Calculated properties

We ran GFN1-xTB (tight binding) on Ge9Si [R3m] and found that its shear modulus (Hill average) is 34.54 GPa, its Young's modulus (Hill average) is 88.85 GPa, its elastic constant C11 is 119.6 GPa, its elastic constant C12 is 46.66 GPa, its elastic constant C13 is 41.72 GPa and its elastic constant C33 is 124.4 GPa.

When indium gallium aluminum phosphide (In2Ga2Al3P7) [I-4m2] is calculated with SevenNet-l3i5 (machine-learned potential), the shear modulus (Hill average) is 38.02 GPa, the Young's modulus (Hill average) is 96.59 GPa, the elastic constant C11 is 130.0 GPa, the elastic constant C12 is 27.50 GPa, the elastic constant C13 is 52.55 GPa and the elastic constant C33 is 105.7 GPa.

We ran PET-OMat-S (machine-learned potential) on mercury cadmium sulfide (HgCd4S5) [R3m] and found that its shear modulus (Hill average) is 17.32 GPa, its Young's modulus (Hill average) is 46.82 GPa, its elastic constant C11 is 77.28 GPa, its elastic constant C12 is 44.18 GPa, its elastic constant C13 is 35.90 GPa and its elastic constant C33 is 86.08 GPa.

When indium gallium nitride (In2Ga3N5) [R3m] is calculated with SevenNet-l3i5 (machine-learned potential), the shear modulus (Hill average) is 66.61 GPa, the Young's modulus (Hill average) is 174.0 GPa, the elastic constant C11 is 257.4 GPa, the elastic constant C12 is 101.3 GPa, the elastic constant C13 is 82.21 GPa and the elastic constant C33 is 299.3 GPa.

When cubic perovskite YAlO3 [Pm-3m] is calculated with MACE-MPA-0 (machine-learned potential), the shear modulus (Hill average) is 128.1 GPa, the Young's modulus (Hill average) is 314.0 GPa, the elastic constant C11 is 346.2 GPa, the elastic constant C12 is 113.6 GPa, the elastic constant C44 is 136.5 GPa and the Poisson's ratio (Hill average) is 0.226.

We ran CHGNet 0.3.0 (machine-learned potential) on B2 RuV [Pm-3m] and found that its shear modulus (Hill average) is 20.07 GPa, its Young's modulus (Hill average) is 58.12 GPa, its elastic constant C11 is 217.6 GPa, its elastic constant C12 is 170.8 GPa, its elastic constant C44 is 18.10 GPa and its Poisson's ratio (Hill average) is 0.448.

We ran MACE-MPA-0 (machine-learned potential) on indium gallium nitride (In2GaN3) [P3m1] and found that its shear modulus (Hill average) is 59.45 GPa, its Young's modulus (Hill average) is 153.4 GPa, its elastic constant C11 is 198.6 GPa, its elastic constant C12 is 82.00 GPa, its elastic constant C13 is 73.37 GPa and its elastic constant C33 is 243.0 GPa.

We ran Stillinger-Weber (force field) on Hg5Se2Te3 [I-4m2] and found that its shear modulus (Hill average) is 15.75 GPa, its Young's modulus (Hill average) is 42.37 GPa, its elastic constant C11 is 68.43 GPa, its elastic constant C12 is 30.60 GPa, its elastic constant C13 is 37.93 GPa and its elastic constant C33 is 61.31 GPa.

When Ga2AlPAs2 [C2] is calculated with GFN1-xTB (tight binding), the shear modulus (Hill average) is 32.01 GPa and the Young's modulus (Hill average) is 81.72 GPa.

When In2GaAs2P5 [R3m] is calculated with PET-OMat-S (machine-learned potential), the shear modulus (Hill average) is 20.51 GPa, the Young's modulus (Hill average) is 54.61 GPa, the elastic constant C11 is 94.10 GPa, the elastic constant C12 is 66.56 GPa, the elastic constant C13 is 21.60 GPa and the elastic constant C33 is 87.76 GPa.

When lanthanum cerium hydride (LaCeH6) [R-3m] is calculated with PET-OMat-S (machine-learned potential), the shear modulus (Hill average) is 25.28 GPa, the Young's modulus (Hill average) is 67.79 GPa, the elastic constant C11 is 139.1 GPa, the elastic constant C12 is 46.73 GPa, the elastic constant C13 is 26.05 GPa and the elastic constant C33 is 161.9 GPa.

We ran GFN1-xTB (tight binding) on Cu and found that its shear modulus (Hill average) is 19.02 GPa, its Young's modulus (Hill average) is 52.45 GPa, its elastic constant C11 is 87.64 GPa, its elastic constant C12 is 64.15 GPa, its elastic constant C44 is 26.28 GPa and its Poisson's ratio (Hill average) is 0.379. Experiment gives it a shear modulus of 45.5 GPa (polycrystal, 291 K, worked, oscillation method), a Young's modulus of 123 GPa (approximate), a C11 of 168.3 GPa (single crystal, 298 K), a C12 of 122.1 GPa (fcc), a C44 of 75.7 GPa (single crystal, 298 K) and a Poisson's ratio of 0.34 (fcc, 293 K).